Within G0W0@ωB97X-D3(BJ)//ωB97X-D3(BJ), gaseous SnMe3(acac) (name: (acetylacetonato)trimethyltin) is found to have an ionisation energy of occupied level 1, counted from the highest, degenerate levels grouped of 8.7 eV.

The reaction ZrI3* + F* → Zr vacancy + ZrFI3(g) at a top Zr atom (originally bonded to 6 F) on amorphous ZrF4 (1.39 nm² cell) was studied in rev-vdW-DF2//r2SCAN+rVV10 (remark: not checked against measurements; one site of one small amorphous model), where its energy to desorb the etch product equals 1.18 eV.

Within ωB97M-V/SMD//B3LYP-D4, the aqueous cleavage of the W-O bond of WO2(OH)-OWO2OH (a cluster model of WO3) by HF2⁻ (1 further explicit water, etchant at 1 mol/L, a path on which the metal first binds the new group) (remark: this method missed its lab check; includes the metal's uptake of water; the metal may hold too few waters; with so few waters the separated reactants lie too high, so the etchant seems too reactive; forms with a further bridge, which can be much lower, were left out) is found to have a ΔEel(separated reactants → reactant complex) of -84.5 kJ/mol, a relative electronic energy of IM1 with the bond uncleaved and a new non-water group on the metal center (separated reactants as zero) of -134.7 kJ/mol, an Eel(TS2) − Eel(separated reactants) for W-F bond formation and H transfer of -99.0 kJ/mol, an electronic energy ΔE of intermediate 2 measured from the isolated reactants, with the bond retained and a new non-aqua ligand on the metal of -168.1 kJ/mol, a relative electronic energy of TS3 (W-O scission, separated reactants set to zero) of -119.8 kJ/mol and an electronic energy change from the isolated reactants to the product complex of -141.4 kJ/mol.

Within r2SCAN-D4/SMD//B3LYP-D4 with no outer waters, the aqueous conversion of [TaO(H2SiO4)(OH)3(H2O)]²⁻ (distorted octahedral, singlet, ligand bound by 1 O, protonated at O ×2) to [TaO(H2SiO4)(OH)3]²⁻ (octahedral, singlet, ligand bound by 2 O, protonated at O ×2) (balanced by liquid water; ligand, in any protonation state: silicate) (remark: not checked against measurements) is found to have a standard Gibbs energy change (ΔG°, 25 °C) of 9.7 kJ/mol.

The band of the antisymmetric Mo-F stretch of F bonded to Mo (mixed with the Mo-O stretch of OH bonded to Hf and Mo; one mode per cell) at the reacting site after the step O-MoF5* + H2O → O-MoF4(OH)* + HF (earlier: MoF6 binds at O-H and loses F as HF) on hydroxylated monoclinic HfO2(-111), with 2.3 terminal OH and 2.3 bridging OH per nm² (1.3 nm² cell) was studied in rev-vdW-DF2 (remark: not checked against measurements; other bonds also changed, which the equation doesn't show; the product may have lower forms), where its absolute IR intensity A per cell (E-field perpendicular to the surface) equals 0.8 km/mol.

gaseous VI (name: vanadium monoiodide) was studied in G0W0@ωB97X-D3(BJ)//ωB97X-D3(BJ) (remark: not checked against measurements), where its ionisation energy of occupied level 1, counted from the highest, degenerate levels grouped equals 7.4 eV, its ionisation energy of occupied level 2, counted from the highest, degenerate levels grouped equals 8.1 eV, its ionisation energy of occupied level 3, counted from the highest, degenerate levels grouped equals 9.0 eV, its ionisation energy of occupied level 4, counted from the highest, degenerate levels grouped equals 9.3 eV, its ionisation energy of occupied level 5, counted from the highest, degenerate levels grouped equals 9.6 eV and its ionisation energy of occupied level 6, counted from the highest, degenerate levels grouped equals 9.9 eV.

Yttrium substituting for zirconium paired with scandium substituting for zirconium in baddeleyite (ZrO2) (charge -1, spin 1/2, about C1 symmetry, nucleus: O with 3 Zr at 2.06 to 2.18 Å, 2.68 Å from the atom with the most spin) was studied in HSE06 (remark: this charge is never the stable one), where its ¹⁷O A-tensor eigenvalue of smallest magnitude equals -0.12 MHz, its ¹⁷O principal hyperfine coupling constant (middle by magnitude) equals -0.29 MHz, its principal component of A(¹⁷O) with the largest absolute value equals -28.0 MHz and its core-polarization contribution to the ¹⁷O isotropic hyperfine coupling constant equals 7.78 MHz.

the aqueous cleavage of the Mo-O bond of MoO2(OH)-OMoO2OH (a cluster model of MoO3) by HF2⁻ (4 further explicit waters, etchant at 1 mol/L, a path on which the metal first binds the new group) was studied in ωB97M-V/SMD//B3LYP-D4 (remark: this method missed its lab check; the metal has fewer neighbors than in many solids, so may react far more easily than its film; the metal may hold too few waters; ωB97M-V's barriers on metals are below measured ones; forms with a further bridge, which can be much lower, were left out), where its Δ‡G at 25 °C (greatest increase from the reactants or any preceding local minimum) equals 27.1 kJ/mol and its log10(k_Eyring/s⁻¹) per bond at 25 °C with 1 mol/L etchant equals 8.1.

Within ωB97X-D3(BJ), the bimolecular gas-phase exchange AlHCl2 + SiH4 → AlH2Cl + SiH3Cl is found to have an entropy of activation at 298 K with respect to the free reactants (singlet channel, 1 bar standard state) of -137.9 J/(mol K) and a ZPE contribution to ΔH‡ relative to the separated reactants on the singlet surface of 7.5 kJ/mol.

An O atom (bonded to 2 In and 1 Ga; to 3 In and 1 Ga without the defect; 2.88 Å from the defect) at an O vacancy holding one H (charge -1; as H on metal; the missing O was bonded to 1 In and 2 Ga; nearest metals Ga at 1.7 Å, In at 2.0 Å, Ga at 3.0 Å, Ga at 3.5 Å and Ga at 3.5 Å) in amorphous oxide of In and Ga in the atomic ratio 1:1 was studied in r²SCAN (remark: not checked against measurements; a learned potential made the glass; it may ionize in a larger cell; metals trap two of the electrons, and in HSE06 such forms are almost never as stable as charge +1; includes a lasting rearrangement of the glass; without the cell's charged background, about 0.2 eV higher per unit of positive charge; with the core hole its sign may differ), where its O 1s binding energy shift without final-state effects, relative to the O average in the defect-free film equals -0.12 eV and its ΔEB(O 1s, initial state) with respect to the same site in the defect-free cell equals -0.49 eV.

Within harmonic transition-state theory on optB88-vdW//rev-vdW-DF2, Si3H8* → SiH3SiHSiH3* + H* on the Ni-terminated (100) surface of δ-Ni2Si (b < a < c setting) with 2.9 PF3/nm² preadsorbed (1.05 nm² cell) (remark: the same calculation in rev-vdW-DF2 missed its lab check on clean surfaces' barriers; the layer rearranges into a higher form than its reference, and a lower one may exist; an adsorbate has partly split) is found to have a log10 of the site-normalized backward rate constant in s⁻¹ at unit coverages, 300 °C of 11.0.

Within r²SCAN, polar o-HfO2 with 6.25% of the cations replaced by Nd and 1.56% of the O sites left vacant as compensation ((001) film at -2% biaxial strain, one quasi-random Hf30Nd2O63 cell, lowest unconstrained path found for polarization reversal in 32 formula units) (remark: not checked against measurements) is found to have a ferroelectric switching energy barrier of 29.1 meV per formula unit.

The band of the bend of OH bonded to Ga and In (the highest in wavenumber of 3 such; one mode per cell) at the reacting site before the step O-H* + AlMe3 → O-AlMe2* + CH4 on OH-terminated amorphous InGaZnO4 (6.9 OH nm⁻²) (1.2 nm² cell) was studied in rev-vdW-DF2 (remark: such values missed their lab check in r2SCAN+rVV10; one small patch, and a learned potential made the glass), where its harmonic frequency equals 1042 cm-1.

The mean spectrum of 8 random O atoms in In2O3 in the amorphous phase (defect-free, quenched sample 7, 1 eV broadening, energy scale calibrated to ZnO's measured peak) was studied in r2SCAN with half a core hole (remark: not checked against measurements; a learned potential made the glass), where its O K-edge σ_abs at peak 1 of 2 equals 1.09 Mb and its O K-edge XAS peak cross-section (peak 2 of 2) equals 0.89 Mb.

Zn on C's site in C in Fd-3m (charge -2) was studied in PBEsol (partly with r2SCAN force constants) + T-matrix (remark: not checked against measurements; from a small supercell, whose images affect the defect strongly), where its frequency of the lowest phonon-scattering resonance, sharp or broad, determined from scattering phase shifts equals 7.9 THz.

Within RPBE, an ordered alloy formed by replacing 1 out of every 16 Ru atoms with Nb in Ru in P63/mmc (neutral Ru15Nb cell of symmetry P-6m2, in tension along [0001], other stresses relaxed) is found to have a true stress at 1% elongation of 4.86 GPa, a true stress at 2.5% elongation of 11.6 GPa, a true stress at 5% elongation of 21.4 GPa, a true stress at 7.5% elongation of 29.4 GPa, a true stress at 10% elongation of 34.4 GPa and a true stress at 11.2% elongation of 35.0 GPa.

Within ωB97M-V/C-PCM//B3LYP-D4, the aqueous cleavage of the Si-C bond of Si(OH)2F-CH2SiH3 (a cluster model of SiC or SiCO) by HF with H3O⁺ (3 further explicit waters, etchant at 1 mol/L, its parts already together, associative path) (remark: this method missed its lab check; the change with temperature is unreliable) is found to have a decadic logarithm of the Eyring–Polanyi rate per bond in s⁻¹ at 80 °C with the pre-formed etchant complex at 1 mol dm⁻³ of -11.4.

Within HSE06, Zn_Al near the a-Al2O3/a-In3GaZn2O8 interface (1.2 Å into the amorphous Al2O3 from interface 2, at a site bonded to 4 O) (remark: one site in one model; involves a charge at which the stack's own anions bond to each other; this method missed its lab check) is found to have an effective Hubbard correlation energy U of the defect at charge 0 of -0.21 eV.

Within r²SCAN, an O atom (bonded to 1 In, 1 Ga and 1 Zn; 3.68 Å from the defect) at interstitial H (charge +1; as a hydroxyl; nearest metals Ga at 2.5 Å, In at 2.7 Å, In at 2.9 Å, Zn at 3.1 Å and Ga at 3.1 Å) in amorphous In-Ga-Zn oxide (In:Ga:Zn = 2:3:1) (remark: not checked against measurements; a learned potential made the glass; without the cell's charged background, about 0.2 eV higher per unit of positive charge; with the core hole its sign may differ) is found to have an O 1s binding energy shift without final-state effects, relative to the O average in the defect-free film of -1.03 eV and a ΔEB(O 1s, initial state) with respect to the same site in the defect-free cell of -0.04 eV.

Within r²SCAN, H_O in a-InGaSnZnO (In:Ga:Sn:Zn = 2:1:1:2) (mean over sites) (remark: a learned potential made the glass; not checked against measurements; in r2SCAN it would probably ionise first at some sites) is found to have a minimum barrier for a single hop converting M–H to hydroxyl, q = +1 of 1.26 eV.

Within BEEF-vdW on rev-vdW-DF2 geometries, an ordered monolayer of the amine C4H11N (R-NH2 → RNH2*, R = butyl) on clean ZrN(100) surface (3.82 molecules per nm², 2 per cell) (remark: this kind of calculation missed its lab check; such changes were mostly too negative; its size may be too small, as electrons can leak through the layer) is found to have a work function shift relative to the uncoated surface of -0.62 eV.

A free-standing 2 nm diameter [110] nanowire of WSi2 in I4/mmm (106 atoms per repeat, as W36Si70) was studied in PBEsol on rescaled r2SCAN geometries (remark: not checked against measurements), where its E − E_bulk per atom (0 K, μ of excess atoms set to that of metallic W) equals 0.469 eV per atom and its surface energy per nominal area at 0 K (excess atoms referenced to W metal) equals 2.80 J/m2.

the reaction Mo(C6H6)2(g) + 8 O3(g) → Mo(s) + 12 CO2(g) + 6 H2(g) was studied in rev-vdW-DF2 (remark: this method missed its lab check, putting depositions too far uphill), where its reaction energy without zero-point or thermal corrections equals -59.11 eV, its Gibbs reaction energy at 200 °C, all gases at 1 bar each equals -65.29 eV, its Gibbs reaction energy at 300 °C, all gases at 1 bar each equals -66.45 eV and its Gibbs reaction energy at 400 °C, all gases at 1 bar each equals -67.61 eV.

An O atom (bonded to N, and to Al of the surface) of intact adsorbed NO on uncovered (111) face of aluminum (coverage 0.91 per nm²) was studied in r2SCAN on r2SCAN+rVV10 geometries (remark: at best metastable, as a reacted form is lower), where its ground-state q_Bader(O) equals -0.89 e, its net Bader charge of the core-ionized oxygen atom, core-hole charge included equals -0.58 e and its extra electrons in the adsorbate's Bader volumes with the core hole relative to the ground state (overestimate of charge transfer) equals 0.61.